Relaxed structures from a DFT study of Mn on Al's site at the As core of the 30° Shockley partial in AlAs (F-43m)

They can include metastable forms and reference structures, such as a clean host or a free molecule. Learned potentials proposed many of the starting structures, and made any amorphous part.

The defect in the dipole's cell (Al287As288Mn, charge -2, net moment 4 μB), relaxed in r2SCAN:
576
Lattice="21.4726 -19.6914 0.9582 20.3661 19.6914 -0.876 0 0 16.0645" pbc="T T T"
As 12.511 9.416 -0.377
Al 14.847 10.227 -0.254
Al 28.772 10.242 -0.311
As 17.218 6.141 -0.208
As 24.188 6.133 -0.176
Al 26.5 6.95 -0.231
Al 19.541 6.951 -0.174
As 19.514 9.408 -0.186
As 26.468 9.403 -0.233
Al 21.835 10.224 -0.18
As 14.875 12.691 -0.227
Al 17.208 13.508 -0.151
Al 24.15 13.499 -0.171
Al 24.257 3.677 -0.121
As 21.834 12.679 -0.142
As 24.167 15.947 -0.094
As 17.27 15.968 -0.06
Al 15.247 0.413 0.011
Al 22.074 0.401 0.023
Al 19.605 16.804 -0.034
As 13.014 -0.463 0.065
Al 26.905 -2.862 0.222
Al 13.01 -2.924 0.255
As 29.34 -6.95 0.383
Al 10.751 -6.316 0.45
As 10.783 -3.915 0.444
As 31.69 -3.596 0.37
Al 31.669 -6.082 0.473
As 8.404 -7.014 0.598
Al 6.103 -2.901 0.703
Al 34.045 -2.82 0.828
As 6.162 -0.476 0.871
Al 3.95 0.412 0.967
As 41.254 -0.424 1.077
Al 38.966 0.41 1.136
As 34.207 -0.376 1.229
As 4.257 2.869 1.228
Al 6.635 3.658 1.346
As 6.656 6.139 1.385
Al 34.545 3.748 1.48
As 34.587 6.196 1.515
As 32.236 3.02 1.636
Al 9 6.933 1.558
Al 11.345 10.267 1.608
As 9.618 -0.617 1.678
As 11.438 2.811 1.672
As 13.708 6.139 1.706
Al 29.956 7.01 1.658
As 29.941 9.452 1.677
Al 13.751 3.672 1.779
Al 27.723 3.684 1.828
As 20.71 6.136 1.841
As 27.664 6.143 1.771
Al 16.036 6.953 1.787
Al 23.027 6.952 1.832
As 16.023 9.415 1.766
As 22.997 9.408 1.824
Al 18.351 10.23 1.821
Al 25.313 10.229 1.784
As 25.308 12.68 1.818
As 30.077 -0.429 1.918
As 18.462 2.864 1.886
As 25.42 2.859 1.893
Al 20.776 3.679 1.9
As 18.366 12.69 1.858
Al 20.69 13.512 1.877
Al 23.064 16.81 1.944
As 23.256 -0.421 2.037
Al 11.791 0.372 1.991
Al 18.617 0.409 2.04
Al 25.56 0.403 2.003
As 20.739 15.97 1.964
As 16.325 -0.415 2.073
As 18.756 -16.817 2.213
Al 21.076 -15.99 2.18
Al 21.139 -6.149 2.249
As 21.08 -3.691 2.177
Al 16.438 -2.872 2.194
Al 23.395 -2.875 2.181
As 21.144 -13.527 2.253
Al 16.529 -12.69 2.31
Al 23.472 -12.712 2.266
As 16.533 -10.236 2.331
As 23.492 -10.247 2.286
Al 18.846 -9.422 2.286
Al 25.82 -9.432 2.332
As 18.824 -6.964 2.265
As 25.811 -6.969 2.298
Al 14.184 -6.166 2.336
As 14.146 -3.711 2.281
As 28.096 -3.688 2.271
Al 30.419 -2.83 2.306
Al 32.21 0.668 2.304
Al 28.139 -6.147 2.367
Al 9.579 -2.988 2.36
As 30.495 -10.274 2.467
Al 11.901 -9.46 2.457
As 11.891 -7.022 2.478
As 32.839 -6.943 2.512
Al 7.25 -6.172 2.62
Al 35.183 -6.158 2.729
As 7.258 -3.731 2.679
As 35.238 -3.697 2.817
Mn 7.545 0.396 2.815
Al 37.593 -2.886 2.915
As 2.827 -0.42 2.981
Al 0.548 0.415 3.035
As 37.809 -0.432 3.123
Al 35.512 0.372 3.22
As 7.846 2.865 3.345
As 35.663 2.854 3.448
Al 33.434 6.999 3.543
Al 10.177 3.62 3.611
As 10.199 6.107 3.59
As 12.52 9.432 3.639
Al 31.143 3.826 3.677
As 31.104 6.258 3.664
Al 12.518 6.956 3.692
Al 28.782 10.256 3.699
As 14.95 2.862 3.824
As 28.887 2.86 3.825
As 17.215 6.137 3.81
As 24.193 6.138 3.838
Al 19.539 6.951 3.843
Al 26.504 6.963 3.783
As 19.518 9.41 3.83
As 26.474 9.417 3.782
Al 14.852 10.241 3.763
Al 21.84 10.231 3.836
As 14.872 12.706 3.792
Al 24.168 13.518 3.842
As 21.948 2.859 3.918
Al 17.273 3.677 3.876
Al 24.255 3.68 3.893
As 21.849 12.689 3.872
Al 17.206 13.515 3.869
As 24.216 15.972 3.92
As 26.688 -0.42 4.045
Al 15.103 0.408 4.044
Al 22.089 0.404 4.033
Al 28.992 0.383 3.963
As 17.26 15.974 3.966
Al 19.595 16.807 3.986
As 12.799 -0.431 4.11
As 19.792 -0.417 4.051
As 22.224 -16.812 4.179
Al 17.6 -15.996 4.235
Al 24.568 -15.997 4.195
As 17.604 -3.693 4.205
As 24.574 -3.696 4.212
Al 19.908 -2.873 4.175
Al 26.896 -2.868 4.246
As 17.67 -13.53 4.303
As 24.632 -13.528 4.274
Al 19.987 -12.708 4.268
Al 26.971 -12.715 4.342
As 20.003 -10.245 4.292
Al 15.375 -9.424 4.35
Al 22.325 -9.429 4.29
As 15.353 -6.972 4.335
As 22.307 -6.968 4.266
Al 24.631 -6.154 4.292
Al 17.659 -6.149 4.273
Al 12.955 -2.884 4.271
As 13.07 -10.252 4.443
As 26.997 -10.243 4.352
As 29.344 -6.946 4.399
As 31.704 -3.587 4.382
Al 29.332 -9.426 4.453
Al 10.702 -6.154 4.465
Al 31.674 -6.078 4.487
As 10.66 -3.691 4.45
As 8.401 -6.99 4.608
Al 6.166 -2.85 4.746
Al 34.083 -2.851 4.831
As 6.329 -0.413 4.886
Al 32.279 0.668 4.892
Al 4.059 0.407 4.978
As 41.211 -0.421 5.105
Al 38.918 0.411 5.172
As 4.27 2.876 5.233
As 34.415 -0.443 5.264
Al 6.637 3.69 5.3
As 6.66 6.16 5.405
Al 34.568 3.753 5.479
As 34.596 6.2 5.53
Al 9.008 6.936 5.566
Al 11.347 10.27 5.624
As 11.413 2.818 5.685
As 32.279 2.999 5.656
As 13.703 6.132 5.725
Al 29.951 7.023 5.687
As 29.938 9.464 5.697
Al 13.738 3.663 5.803
Al 27.714 3.69 5.817
As 27.66 6.149 5.783
Al 16.032 6.95 5.804
Al 23.027 6.951 5.847
As 16.023 9.413 5.78
As 22.996 9.407 5.84
Al 18.351 10.229 5.836
Al 25.312 10.225 5.801
As 25.303 12.676 5.838
As 18.462 2.863 5.902
As 25.412 2.861 5.906
Al 20.776 3.677 5.916
As 20.711 6.135 5.857
As 18.37 12.688 5.871
Al 20.695 13.514 5.888
Al 23.074 16.816 5.945
As 16.316 -0.416 6.048
As 30.273 -0.363 5.962
Al 18.61 0.408 6.034
Al 25.527 0.404 6.033
As 20.749 15.972 5.972
As 23.232 -0.423 6.063
Al 11.628 0.389 6.125
As 18.744 -16.817 6.23
Al 21.068 -15.989 6.194
As 21.075 -3.693 6.198
Al 16.424 -2.872 6.199
Al 23.39 -2.877 6.2
As 21.143 -13.526 6.268
Al 16.535 -12.686 6.325
Al 23.471 -12.707 6.279
As 23.495 -10.242 6.302
Al 18.847 -9.42 6.304
Al 25.824 -9.425 6.349
As 18.822 -6.963 6.285
As 25.82 -6.96 6.314
Al 14.178 -6.157 6.341
Al 21.137 -6.15 6.268
As 14.13 -3.704 6.274
As 28.122 -3.667 6.283
Al 30.45 -2.794 6.319
As 16.535 -10.232 6.351
Al 11.894 -9.441 6.449
As 11.879 -6.998 6.442
Al 28.151 -6.133 6.382
As 30.499 -10.272 6.485
As 32.837 -6.94 6.531
Al 7.247 -6.192 6.643
Al 9.549 -2.959 6.554
As 7.247 -3.758 6.722
Al 35.18 -6.155 6.756
As 35.226 -3.694 6.86
Al 37.579 -2.878 6.942
As 9.569 -0.578 6.917
As 2.839 -0.411 6.957
Al 0.559 0.42 7.027
Al 7.383 0.4 6.955
As 37.762 -0.419 7.179
Al 35.464 0.433 7.306
As 7.78 2.841 7.331
As 35.663 2.891 7.475
Al 10.162 3.582 7.631
As 10.174 6.078 7.608
Al 33.429 7.004 7.553
Al 31.121 3.762 7.667
As 31.113 6.211 7.667
Al 12.502 6.938 7.707
As 12.512 9.418 7.655
Al 28.774 10.25 7.719
As 14.96 2.858 7.839
As 28.853 2.885 7.83
As 17.218 6.141 7.826
Al 26.5 6.953 7.801
As 19.517 9.412 7.847
As 26.47 9.407 7.799
Al 14.848 10.229 7.778
As 14.876 12.694 7.805
Al 29.026 0.435 7.913
As 21.946 2.857 7.936
Al 17.275 3.682 7.891
Al 24.256 3.678 7.912
As 24.188 6.134 7.856
Al 19.54 6.953 7.859
Al 21.839 10.231 7.852
As 21.844 12.688 7.89
Al 17.21 13.51 7.882
Al 24.162 13.515 7.858
As 24.193 15.971 7.937
As 26.726 -0.411 8.03
As 17.274 15.969 7.973
Al 19.609 16.806 7.997
As 12.92 -0.436 8.104
As 19.761 -0.416 8.069
Al 15.179 0.403 8.057
Al 22.066 0.401 8.055
As 22.226 -16.809 8.189
Al 24.569 -15.989 8.194
As 17.587 -3.689 8.219
As 24.583 -3.691 8.224
Al 19.895 -2.872 8.19
Al 17.608 -15.989 8.258
As 17.673 -13.525 8.32
As 24.631 -13.523 8.286
Al 19.99 -12.706 8.285
As 20.007 -10.244 8.307
Al 22.328 -9.428 8.307
As 15.338 -6.965 8.35
As 22.312 -6.967 8.281
Al 24.635 -6.15 8.306
Al 17.648 -6.146 8.288
Al 12.974 -2.893 8.289
Al 26.906 -2.862 8.254
Al 26.968 -12.711 8.359
As 26.995 -10.241 8.371
Al 15.365 -9.42 8.364
As 29.341 -6.949 8.416
As 31.69 -3.596 8.403
As 13.053 -10.235 8.452
Al 29.331 -9.428 8.469
Al 10.739 -6.25 8.49
Al 31.67 -6.081 8.506
As 10.735 -3.841 8.49
As 8.406 -7.005 8.627
Al 6.137 -2.87 8.754
Al 34.045 -2.819 8.861
As 6.205 -0.409 8.947
Al 3.951 0.425 9.003
As 41.258 -0.423 9.114
Al 38.968 0.41 9.172
As 34.206 -0.375 9.26
As 4.237 2.882 9.253
Al 6.606 3.669 9.327
As 6.654 6.142 9.419
Al 34.545 3.748 9.509
As 34.587 6.196 9.542
Al 9.001 6.926 9.585
Al 11.344 10.263 9.641
As 11.427 2.809 9.698
As 32.236 3.021 9.667
As 13.703 6.133 9.739
Al 29.957 7.01 9.688
As 29.942 9.452 9.705
Al 13.744 3.666 9.812
As 27.664 6.144 9.802
Al 16.032 6.95 9.82
As 16.021 9.413 9.798
Al 25.31 10.224 9.816
As 18.457 2.861 9.919
As 25.42 2.859 9.924
Al 20.772 3.676 9.932
Al 27.723 3.684 9.859
As 20.708 6.134 9.874
Al 23.025 6.95 9.864
As 22.995 9.406 9.856
Al 18.35 10.229 9.853
As 18.367 12.689 9.891
As 25.302 12.676 9.851
Al 20.692 13.513 9.908
As 9.529 -0.596 10.023
As 30.077 -0.429 9.95
Al 25.56 0.403 10.033
As 20.744 15.972 9.996
Al 23.071 16.809 9.972
As 16.299 -0.415 10.107
As 23.256 -0.421 10.064
Al 11.706 0.373 10.077
Al 18.598 0.407 10.071
As 18.757 -16.817 10.246
Al 21.076 -15.989 10.211
As 21.079 -3.692 10.205
Al 16.424 -2.871 10.226
Al 23.394 -2.875 10.211
As 21.144 -13.526 10.285
Al 16.53 -12.69 10.34
Al 23.471 -12.71 10.297
As 23.492 -10.246 10.32
Al 18.846 -9.422 10.316
As 18.823 -6.965 10.293
As 25.81 -6.968 10.332
Al 21.139 -6.15 10.279
As 14.128 -3.7 10.309
As 28.096 -3.688 10.303
Al 30.419 -2.831 10.339
Al 32.209 0.669 10.335
As 16.533 -10.236 10.359
Al 25.819 -9.43 10.367
Al 14.176 -6.155 10.367
Al 28.139 -6.147 10.4
As 30.495 -10.28 10.502
Al 11.896 -9.445 10.485
As 11.881 -7.003 10.507
As 32.838 -6.946 10.546
Al 9.554 -2.958 10.47
Al 7.246 -6.195 10.65
As 7.254 -3.758 10.719
Al 35.182 -6.16 10.761
As 35.237 -3.698 10.85
Al 37.592 -2.887 10.946
Al 7.514 0.394 10.909
As 2.839 -0.419 11.018
Al 0.552 0.416 11.072
As 37.805 -0.432 11.155
Al 35.509 0.372 11.252
As 7.8 2.833 11.342
As 35.663 2.854 11.479
Al 10.174 3.578 11.64
As 10.178 6.072 11.626
Al 33.434 6.996 11.569
Al 31.143 3.825 11.708
As 31.103 6.257 11.694
Al 12.504 6.933 11.725
As 12.511 9.414 11.673
Al 28.783 10.244 11.731
As 17.211 6.132 11.842
Al 26.504 6.96 11.814
As 26.473 9.413 11.813
Al 14.845 10.231 11.795
As 14.867 12.698 11.823
As 14.944 2.852 11.857
As 21.948 2.858 11.948
As 28.887 2.86 11.856
Al 17.269 3.672 11.909
Al 24.255 3.678 11.924
As 24.193 6.135 11.87
Al 19.535 6.948 11.875
As 19.515 9.408 11.862
Al 21.837 10.228 11.868
As 21.847 12.687 11.905
Al 17.202 13.51 11.9
Al 24.167 13.513 11.876
Al 28.991 0.383 11.995
As 17.257 15.97 11.996
As 24.211 15.972 11.957
Al 19.591 16.804 12.016
As 19.797 -0.419 12.071
As 26.688 -0.421 12.075
Al 15.095 0.398 12.096
Al 22.092 0.403 12.059
As 22.221 -16.812 12.213
Al 24.561 -15.992 12.227
As 17.606 -3.697 12.23
As 24.574 -3.695 12.243
Al 19.909 -2.874 12.203
As 12.783 -0.434 12.182
Al 17.6 -15.996 12.268
As 17.669 -13.53 12.334
As 24.629 -13.526 12.308
Al 19.986 -12.708 12.3
As 20.002 -10.245 12.323
Al 22.324 -9.429 12.323
As 22.306 -6.969 12.297
Al 17.66 -6.151 12.302
Al 24.63 -6.153 12.324
Al 12.956 -2.886 12.316
Al 26.895 -2.868 12.278
Al 26.967 -12.718 12.377
As 26.996 -10.246 12.386
Al 15.376 -9.426 12.378
As 15.354 -6.975 12.359
As 29.344 -6.949 12.432
As 31.703 -3.589 12.414
As 13.071 -10.257 12.463
Al 29.332 -9.429 12.486
Al 10.705 -6.169 12.516
Al 31.673 -6.08 12.52
As 10.664 -3.707 12.524
As 8.403 -7.005 12.639
Al 6.171 -2.897 12.767
Al 34.082 -2.852 12.863
As 6.365 -0.435 12.917
Al 32.277 0.668 12.923
Al 4.059 0.406 13.017
As 41.203 -0.423 13.133
Al 38.913 0.412 13.202
As 34.413 -0.444 13.296
As 4.259 2.869 13.269
Al 6.618 3.666 13.35
As 6.66 6.138 13.432
Al 34.567 3.752 13.51
As 34.595 6.199 13.56
Al 9.004 6.926 13.602
As 11.393 2.781 13.733
As 32.278 2.998 13.688
Al 29.951 7.017 13.72
As 29.938 9.457 13.73
Al 11.343 10.264 13.656
Al 13.731 3.644 13.835
Al 27.714 3.688 13.849
As 13.692 6.116 13.759
As 27.659 6.146 13.816
Al 16.024 6.94 13.835
As 16.017 9.405 13.812
Al 25.309 10.217 13.832
As 18.466 2.862 13.932
As 25.412 2.86 13.937
Al 20.779 3.677 13.947
As 20.711 6.134 13.888
Al 23.027 6.948 13.878
As 22.993 9.403 13.872
Al 18.346 10.223 13.867
As 18.365 12.683 13.903
As 25.298 12.666 13.871
Al 20.69 13.509 13.921
As 30.272 -0.363 13.993
As 20.739 15.967 14.003
Al 23.062 16.81 13.982
As 16.351 -0.424 14.069
As 23.233 -0.424 14.092
Al 18.635 0.407 14.06
Al 25.528 0.403 14.064
Al 21.068 -15.989 14.231
As 21.076 -3.693 14.227
Al 16.441 -2.879 14.23
Al 23.39 -2.877 14.231
Al 11.656 0.363 14.242
As 18.743 -16.816 14.263
As 21.14 -13.526 14.301
Al 23.468 -12.708 14.316
As 23.493 -10.243 14.335
Al 18.847 -9.421 14.336
As 18.822 -6.964 14.315
As 25.819 -6.961 14.346
Al 21.137 -6.15 14.299
As 14.15 -3.721 14.3
As 28.12 -3.667 14.315
Al 16.535 -12.688 14.356
As 16.534 -10.233 14.38
Al 25.822 -9.426 14.382
Al 14.189 -6.174 14.371
Al 28.149 -6.133 14.414
Al 30.449 -2.794 14.351
As 30.495 -10.281 14.517
Al 11.901 -9.468 14.477
As 11.896 -7.033 14.469
As 32.835 -6.946 14.563
Al 9.55 -3.03 14.633
Al 7.246 -6.221 14.67
Al 35.178 -6.159 14.787
As 7.24 -3.788 14.753
As 35.224 -3.697 14.891
Al 37.577 -2.88 14.973
As 2.83 -0.417 14.983
Al 7.355 0.397 15.036
Al 0.551 0.418 15.051
As 9.559 -0.629 15.223
As 37.759 -0.42 15.21
Al 35.462 0.434 15.338
As 7.777 2.833 15.376
As 35.661 2.892 15.508
As 10.171 6.076 15.645
Al 33.43 6.996 15.587
Al 10.163 3.583 15.679
Al 31.12 3.76 15.7
As 31.113 6.209 15.701
Al 12.501 6.935 15.742
Al 29.025 0.434 15.946
As 14.967 2.859 15.871
As 28.852 2.884 15.863
Al 17.282 3.684 15.921
As 21.948 2.857 15.968
As 19.773 -0.416 16.101
As 26.724 -0.412 16.063
As 22.227 -16.811 16.224
Al 24.573 -15.997 16.247
Al 19.903 -2.872 16.223
Al 17.607 -15.988 16.291
As 24.631 -13.53 16.319
Al 19.988 -12.706 16.319
As 20.006 -10.244 16.34
Al 22.327 -9.427 16.34
As 22.311 -6.966 16.313
Al 17.654 -6.15 16.322
Al 24.634 -6.15 16.338
As 17.597 -3.693 16.252
As 24.582 -3.69 16.257
As 17.671 -13.525 16.353
Al 26.97 -12.721 16.393
As 26.995 -10.248 16.4
Al 15.368 -9.427 16.397
As 15.345 -6.973 16.383
As 13.057 -10.246 16.486
Al 29.329 -9.429 16.501
